Simulation summary

With r2SCAN, we obtain for hexagonal tantalum heminitride (No. 162) a crystallographic density Dx of 15.67 g/cc, an energy above the lowest-energy combination of other phases of -108 meV/atom, a cohesion energy of 7.94 eV/atom and a Fermi-level density of states of 0.29 per eV per atom. Experimentally, Ta2N (P63/mmc) has a cohesive energy of 7.98 eV per atom (atomization enthalpy at 298 K, thermochemical cycle). Experimentally, Ta2N (hexagonal, P63/mmc) has a density of 15600 kg/m³.
With r2SCAN, we obtain for a (102)-oriented surface of tetragonal MnNiAl2 (No. 123) a surface formation energy of 1.66 J m-2.
With the study of a defect (r2SCAN, against HSE06's band edges), we obtain for Li_i in cubic strontium titanium trioxide (No. 221) a ΔEf of the defect at midgap under optimal growth conditions for its formation of -0.21 eV and a midgap interstitial formation energy E_form relative to the elemental phase of -0.65 eV.
With r2SCAN, we obtain for Ca2Pd5As2 (P4/mmm) a crystallographic density Dx of 7.80 g/cc, an energy above the lowest-energy combination of other phases of 46 meV/atom, a cohesion energy of 4.13 eV/atom and a Fermi-level density of states of 0.34 per eV per atom.
With r2SCAN, we obtain for a (110)-oriented surface of Heusler Cu2MnSn a WF of 4.49 eV.
With HSE06, we obtain for beta-lanthanum scandium borate an εs of 13.9.
With r2SCAN, we obtain for tetragonal Nb9VO25 (No. 82) a crystallographic density Dx of 4.49 g/cc, an energy above the lowest-energy combination of other phases of -8 meV/atom and a cohesion energy of 6.68 eV/atom.
With r2SCAN, we obtain for Heusler CuAuZn2 a formation energy from the elements of -0.16 eV/atom.
With r2SCAN, we obtain for tetragonal Y2FeAl4Ge2 (No. 139) a modulus of elasticity in shear of 65 GPa and a Young modulus of 158 GPa.
With r2SCAN, we obtain for orthorhombic Nb2PdIn (No. 51) a modulus of elasticity in shear of 50 GPa and a Young modulus of 134 GPa.
With HSE06, we obtain for monoclinic BaSr3Hf4O12 (No. 6) a net magnetization of 0.00 μB per atom.
Calculations on a (110)-oriented surface of monoclinic LaC2IO6 (No. 15) with r2SCAN+rVV10 (remark: may be polar) yield a surface formation energy of 0.50 J m-2.
With r2SCAN, we obtain for CaIrGa3 (Pm-3m) a net magnetization of 0.00 μB per atom.
With r2SCAN, we obtain for monoclinic CuMgV2O7 (No. 13) a sphericity (Wulff construction) of 0.90.
Calculations on the (100) surface of MgHg2Se3 (Imm2) with r2SCAN yield a surface formation energy of 0.30 J m-2.
Calculations on tetragonal Co5SiB2 (No. 140) with r2SCAN yield a bulk modulus of 247 GPa.